- cubic InP [F-43m], nitrogen-magnesium pair (N_P–Mg_In), charge -1, C3v symmetry, local vibrational mode: the 3rd highest of 4, in a phonon gap: r2SCAN (remark: its lab check passed, but had no case like this) harmonic wavenumber 231 cm-1, harmonic wavenumber (64-site cell, one k-point) 224 cm-1, harmonic wavenumber (¹⁵N in place of ¹⁴N at the defect's N) 230 cm-1, harmonic wavenumber (²⁶Mg in place of ²⁴Mg at the defect's Mg) 227 cm-1
- Fe on Ga's site with added H near the interface of Si3N4 on the polar faces of GaN, 3.2 Å into the GaN from interface 1, the Ga face, (0001), of GaN against Si3N4: r2SCAN (remark: one site in one model; its depth differs with its charge; not checked against measurements) binding energy (positive if bound) relative to a free H atom (charge 0 before and after) 2.22 eV, binding energy (positive if bound) relative to a free H atom (charge -1 before and after) 1.32 eV, binding energy (positive if bound) relative to a free H atom (Fermi level at mid-gap of GaN) 2.22 eV, binding energy (positive if bound) relative to a free H atom (Fermi level at the CBM of GaN) 2.07 eV
- a-Hf2Si2O5N2, reaction Hf-O + H2 → Hf-H + H-O of one molecule with one Hf-O bond, at one 2.11 Å bond picked as typical, with the attacked Hf bonded to 4 O and 2 N, and the leaving O to 1 Si and 2 Hf at angles of 97° and 100° to the bond: transition-state theory on r2SCAN+rVV10 (remark: not checked against measurements; a learned potential made the glass; other bonds change too; the search is unsure in glasses with a metal; includes the molecule's move from another atom, where it may react more easily; no tunnelling or back reaction) log10 of the rate constant in s⁻¹ (once the molecule is beside the bond, 400 °C) -3.8, log10 of the rate constant in s⁻¹ (once the molecule is beside the bond, 900 °C) 3.2
- interstitial O in amorphous InGaZnO4, at a site where it rests at charge 0 as a peroxide ion, with O bonded to Ga at 2.05 Å, and O bonded to In at 2.15 Å, In at 2.21 Å, In at 2.65 Å, Fermi level at the conduction band minimum, against ½O2: r2SCAN (remark: a learned potential made the glass; not checked against measurements, and a related check on crystals missed; one site in one model; includes a lasting rearrangement of the glass) formation energy (charge -2) -0.38 eV
- α-cristobalite SiO2(101) with 4.9 single silanols per nm², reaction O-Zr(C5H5)(NMe2)2* + O3 → O-Zr(C5H5)(NMe2)(NMeCH2-OOOH)* (oxidant's insertion; following O-H* + ZrCp(NMe2)3 → O-Zr(C5H5)(NMe2)2* + HNMe2; the grafted Zr is bonded to one O of the surface), 1.63 nm² cell: transition-state theory on rev-vdW-DF2//r2SCAN+rVV10 (remark: not checked against measurements; a higher saddle may lie on the way; a lower path may exist; an electron probably moves on adsorption; one determinant describes ozone poorly; the surface has already gained unpaired spins) log10 of the rate constant of crossing the barrier in s⁻¹ (from the adsorbed state, 100 °C) 10.4, log10 of the rate constant of crossing the barrier in s⁻¹ (from the adsorbed state, 200 °C) 10.7, log10 of the rate constant of crossing the barrier in s⁻¹ (from the adsorbed state, 300 °C) 10.9, log10 of the rate constant of crossing the barrier in s⁻¹ (from the adsorbed state, 400 °C) 11.0
- hydroxylated monoclinic HfO2(-111), with 2.3 terminal OH and 2.3 bridging OH per nm², band of the O-H stretch of hydrogen-bonded OH bonded to three Hf (one mode per cell) at the reacting site after the step O-H* + O-MoO2Cl* → (O)2MoO2* + HCl (earlier: MoO2Cl2 binds at O-H and loses Cl as HCl), 1.3 nm² cell: rev-vdW-DF2 (remark: not checked against measurements; other bonds also changed, which the equation doesn't show; the product may have lower forms) infrared intensity (per cell, field normal to the surface) 43 km/mol
- Cl substituting for Co at the coincidence interface of Si-terminated CoSi2(111) with Ti(0001), substituting on the most open Co site, one solute atom per 0.86 nm², matched at 7:12 surface cells, rotated by 10.9°, Ti strained by -2.2% and -2.2%: r2SCAN (remark: not checked against measurements; an idealized interface, with no sites tried inside the Ti; the partner has distorted; a lower, rearranged form isn't counted; may depend strongly on the coverage; the host has moments that may be an artifact; the interface was relaxed in a higher electronic state) segregation energy from a substitutional site in bulk CoSi2 (negative if bound) -0.44 eV
- Al(N(CH3)2)2Cl adsorbed on Al/Cu-terminated η2-CuAl(001) (axes b < c < a): r2SCAN+rVV10//rev-vdW-DF2 (remark: the same calculation in rev-vdW-DF2 missed its lab check) adsorption energy (negative if bound) -3.37 eV, formation energy (against Al(s), CH4(g), NH3(g), HCl(g) and H2(g)) -0.73 eV
- monoclinic InAl7N8 [Cm], scandium replacing aluminum, an ordered alloy, on the 2a site with 4 N neighbours at a mean 1.91 Å: DD-RSH-CAM (remark: less sure for a partly filled d or f shell) transition level above valence band (+1/0) 0.39 eV, transition level below conduction band (+1/0) 4.83 eV
- the reaction Ni(C2H4)Cl* → NiCl* + C2H4* on Ni(111): RPBE//rev-vdW-DF2 (remark: this method puts whole depositions too far uphill) reaction energy (each species adsorbed separately) 0.55 eV
- B on Si's site with added H near the interface of nitrided SiO2 on the polar faces of 4H-SiC, 3.7 Å into the 4H-SiC from interface 1, the Si face, (0001), of 4H-SiC against nitrided SiO2: HSE06 (remark: one site in one model; not checked against measurements) binding energy (positive if bound) relative to interstitial H 4.9 Å into the 4H-SiC (Fermi level at the VBM of 4H-SiC) 2.20 eV, binding energy (positive if bound) relative to interstitial H 4.9 Å into the 4H-SiC (Fermi level at mid-gap of 4H-SiC) 3.19 eV, binding energy (positive if bound) relative to interstitial H 4.9 Å into the 4H-SiC (Fermi level at the CBM of 4H-SiC) 0.48 eV
- bare a-Al2O3, surface O atom (bonded to 2 Al, and to B of the adsorbate; 0.2 Å above the adsorbate-free surface's top heavy atom; one of 2 alike) beside reacted BCl3 (split into BCl2 (on Al and O) and Cl (on Al)), coverage 0.90 per nm²: r2SCAN+rVV10 (remark: one small patch, and a learned potential made the glass; other products may be lower) shortest bond length O-Al 1.80 Å, longest bond length O-Al 1.91 Å, bond length O-B (to the adsorbate) 1.47 Å